We ran B2GP-PLYP-D3(BJ)//ωB97X-D3(BJ) on the gas-phase dissociative electron attachment e⁻ + W(OMe)4 → W(OMe)3 + OCH3⁻ (remark: not checked against measurements) and found that its thermodynamic threshold energy at 0 K is 2.74 eV.

We ran r²SCAN on polar Pca2₁ ZrO2 containing Lu on 6.25% of cation sites together with compensating O-site vacancies on 1.56% of O sites (biaxially strained (0%) (001) film, one Zr30Lu2O63 special quasi-random supercell, monodomain state, direction 1 the long axis and direction 3 the polar axis, with P measured from fluorite) (remark: not checked against measurements) and found that its C11 is 343 GPa, its C22 is 377 GPa, its C33 is 377 GPa, its C23 is 126 GPa, its C13 is 105 GPa and its C12 is 136 GPa.

We ran ωB97X-D3(BJ) on gaseous BiO (name: bismuth monoxide) and found that its d(Bi–O) is 1.887 Å.

When gaseous Sc(iBu)3 is calculated with PBE0-D3(BJ), the Sc-C bond length (central atom to ligand) is 2.188 Å, the partial charge on the central Sc from IAO population analysis is 1.26 e and the q_Bader(Sc), central atom is 1.83 e.

When the reaction S(surface) + H2O(g) → O(surface) + H2S(g) on 1L MoS2, oxygen-for-sulfur substitution, 5.7 atoms/nm² (surface area of 1.40 nm² per cell) is calculated with HSE06//r2SCAN+rVV10 (remark: not checked against measurements), the mean ΔE_rxn from zero up to this coverage is 1.52 eV and the mean energy change of the reaction on going from 2.9 nm⁻² to this coverage is 1.59 eV.

We ran DD-RSH-CAM on Y on Sc's site in ScAl7N8 in Cm (an ordered alloy) and found that its shortest Y–N separation, defect charge +2 is 2.10 Å, its displacement of Y from the lattice site in charge state +2 is 0.15 Å, its shortest Y–N separation, defect charge +1 is 2.13 Å and its displacement of Y from the lattice site in charge state +1 is 0.14 Å.

We ran transition-state theory on r2SCAN+rVV10 on the reaction C2H3O2* + H2O → AcOH + OH* at a full inhibitor layer of acetic acid (bound by AcOH → C2H3O2* + ½ H2; 5.6 per nm²) on clean TiN(100) (1.78 nm² supercell, gas pressure 10 Pa) (remark: this method missed its lab check on layers' densities and losses; a higher saddle may lie on the way; the saddle may be that of another motion; the top comes before the co-reactant splits) and found that its log10(net TOF / s⁻¹) at 150 °C, without competing reactions is -11.3, its log10(net TOF / s⁻¹) at 250 °C, without competing reactions is -7.9, its log10(net TOF / s⁻¹) at 350 °C, without competing reactions is -5.7 and its log10(net TOF / s⁻¹) at 450 °C, without competing reactions is -4.1.

When tetragonal Cu4KSe3 in P4/mmm (r2SCAN-relaxed structure) is calculated with r2SCAN + SOC, the ρλ along the a axis at constant λ is 23.9 ×10⁻¹⁶ Ω m², the ρλ along the c axis at constant λ is 118 ×10⁻¹⁶ Ω m² and the resistivity × mean free path (constant MFP, based on direction-averaged conductivity) is 32.5 ×10⁻¹⁶ Ω m².

We ran ωB97M-V/C-PCM//B3LYP-D4 on the aqueous cleavage of the Ge-O bond of GeCl(OH)2-OGeH3 (a cluster model of GeO2) by F⁻ (3 further explicit waters, etchant at 1 mol/L, associative path) (remark: this method missed its lab check; the change with temperature is unreliable) and found that its log10 of the Eyring rate constant per bond (s⁻¹) at 80 °C and 1 M etchant is 4.1.

We ran r²SCAN on the hcp Ru(0001) / B20 CoSi(001) junction (listed bottom to top, common cell with 15:5 surface unit cells, peak strain 1.2%, successive crystals' close-packed directions rotated 3°) (remark: an idealized interface) and found that its Bader charge per area on the lower Ru (positive = electron loss) is -1.5 e/nm² and its net Bader charge per area of the upper CoSi is 1.5 e/nm².

When an O vacancy (charge +1; the missing O was bonded to 2 In and 1 Ga; nearest metals In at 2.0 Å, In at 2.2 Å, Ga at 2.8 Å, Zn at 3.8 Å and Zn at 4.0 Å) in low-density amorphous InGaZnO4 (5.53 g/cm³) is calculated with LAK on r2SCAN geometries (remark: not checked against measurements; a learned potential made the glass; this form is never the stable one in HSE06), the standard deviation of the complete electron paramagnetic resonance line shape from hyperfine coupling to indium, gallium and hydrogen nuclei is 363.0 mT, the standard deviation of the full EPR spectrum due to In, Ga and H hyperfine splittings excluding the largest-contributing nucleus is 58.3 mT and the spin PR (fraction of the ~170-atom supercell) is 0.042.

We ran B2GP-PLYP-D3(BJ)//ωB97X-D3(BJ) on the gas-phase ion-pair formation e⁻ + YEtCl2 → YCl2⁻ + C2H5⁺ + e⁻ (remark: not checked against measurements) and found that its thermodynamic threshold energy at 0 K is 9.28 eV.